DFT results

Calculations on PdTl2Br5Cl [#79] with r²SCAN+rVV10 yield a mass density of 6.15 g/cm³, a decomposition energy (negative if stable) of 2 meV per atom and a crystal binding energy relative to isolated atoms of 2.67 eV per atom.

With DFT (r2SCAN), we obtain for OsNb2B2 [#128] a total magnetic moment per atom of 0.00 μB/atom.

Calculations on W7Ta2Na2H11 [#119] with DFT (r2SCAN) yield a total magnetic moment per atom of 0.00 μB/atom.

With hybrid DFT (HSE06), we obtain for B2As4O9 [#146] a computed smallest direct band-gap energy Eg,dir of 5.29 eV.